Computed values

Q: What does HSE06 ΔSCF on r²SCAN+rVV10 geometries give for a C atom (bonded to H and 2 C) of intact adsorbed hexafluoroacetylacetone (enol) on a-HfO2 with OH coverage of 6.7 nm⁻² (coverage 0.84 per nm²) (remark: not checked against measurements; one small patch, and a learned potential made the glass; at best metastable, as a reacted form is lower; a bond of the surface opens)?
A: The C 1s core-level shift relative to C bonded to H and 2 C in gas-phase Hhfac is -2.27 eV.

Task: estimate the HSE06 ΔSCF on r²SCAN+rVV10 geometries result for a C atom (bonded to 3 H and C; one of 2 alike) of intact adsorbed AlMe2(OiPr) on (101) face of alpha-cristobalite SiO2 with 2.4 O-bound trimethylsilyl groups and 2.4 OH groups per square nanometre (coverage 0.61 per nm²) (remark: not checked against measurements; one of several forms of this termination).
Answer: C 1s XPS chemical shift vs. C bonded to 3 H and one C in gaseous Me2Al(OiPr) -1.33 eV

Task: estimate the RPBE ΔSCF on r²SCAN+rVV10 geometries result for a C atom (in C2H5Ga; bonded to 2 H, C and Ga) of reacted GaEt3 (split into C2H5Ga (on Ru) and 2 × C2H5 (on Ru)) on pristine ruthenium (0001) substrate (coverage 0.99 per nm²) (remark: not checked against measurements; other products may be lower).
Answer: core-level C 1s binding-energy shift (relative to C bonded to 2 H, C and Ga in gaseous GaEt3, after adding the adsorbate-free surface's work function) -0.71 eV

Q: What does PBEsol ΔSCF on r²SCAN+rVV10 geometries give for a C atom (bonded to 3 H and N; one of 2 alike) of intact adsorbed 1,3-dimethylimidazol-2-ylidene on Mo(110), with half a layer of O in threefold hollows (2×1) (coverage 0.89 per nm²) (remark: not checked against measurements)?
A: The core-level C 1s binding-energy shift (relative to C bonded to 3 H and N in gaseous IMe, after adding the adsorbate-free surface's work function) is -0.51 eV.